Within DFT-PBE, cubic intermetallic MoAg in #221 is found to have a density of electronic states g(E) within roughly 0.2 eV on either side of the Fermi level of 1.410 states/eV per atom and a Fermi-surface average of vF of 3.866 10⁵ m/s.